GaOsTl (I4mm) / PET-OMat-S (machine-learned potential) / atomic volume 18.4 A^3/atom
CsCuS (Cmcm) / PET-OMat-S (machine-learned potential) / GH 7.08 GPa / isotropic Young's modulus in the Voigt–Reuss–Hill (VRH) scheme 18.42 GPa / Poisson's ratio (Voigt–Reuss–Hill average) 0.302 / vL (polycrystal) 2.607 km/s / polycrystalline transverse sound velocity 1.388 km/s / ΘD (elastic) 141.9 K
GeSi3W4 (C2/m) / PET-MAD-S 1.6 (machine-learned potential) / wavenumber of the lowest-lying optical phonon at the Brillouin zone centre (negative if imaginary) 100.9 cm-1
As4Mg2PbSi (I-4) / r²SCAN / me* 0.33 m_e
Mg2Ag2Ga2SeS5 (P1) / HSE / heat of formation -0.92 eV atom⁻¹
CuGe3Sr (I4mm) / rev-vdW-DF2 / average DOS within approximately ±0.2 eV of the Fermi level 0.265 states/eV per atom
Ag2AuNi (R3m) / HSE (remark: doubtful) / net magnetic moment μ 0.25 μ_B/atom
Ta2WN3 (Amm2) / GGA-PBEsol / average DOS within approximately ±0.2 eV of the Fermi level 0.349 states/eV per atom / GH 216.9 GPa / isotropic Young's modulus in the Voigt–Reuss–Hill (VRH) scheme 546.0 GPa / directionally averaged bare plasma frequency 4.278 eV / direction-averaged ρλ 13.02 10⁻¹⁶ Ω m² / Poisson's ratio (Voigt–Reuss–Hill average) 0.258
HfN2RuTi2 (Pm) / r²SCAN / atomic volume 12.6 A^3/atom
RhTi3 (Fm-3m) / MS0 (remark: not the ground state) / average DOS within approximately ±0.2 eV of the Fermi level 0.591 states/eV per atom / Fermi velocity averaged over the Fermi surface 2.329 10⁵ m/s / spin polarization near the Fermi level -65.00 % / largest on-site spin moment 1.388 Bohr magnetons
LaScNi2Ga2 (P-3m1), on the lattice of LaScNi2Sn2 / SCAN (remark: doubtful: a control may not isolate what it is meant to, or may not be quite as described) / average DOS within approximately ±0.2 eV of the Fermi level 0.637 states/eV per atom
AsGaSSe3 (P1) / GGA-PBEsol / wavenumber of the lowest-lying optical phonon at the Brillouin zone centre (negative if imaginary) 40.89 cm-1
CoCuSn4 (P4/mmm) / r²SCAN / heat of formation 0.07 eV atom⁻¹
MgHfCoGa (F-43m) / SevenNet-l3i5 (machine-learned potential) / atomic volume 16.2 A^3/atom
magnesia, +1.5% strain applied along the [111] axis / DD-RSH-CAM / calculated bandgap energy 8.31 eV; vs experiment: unstrained MgO (rock-salt, Fm-3m): band gap 7.8 eV (approximate)
CaVMnP2 (I-4m2) / HSE (remark: doubtful: it includes the strain energy of another functional's geometry) / heat of formation -0.81 eV atom⁻¹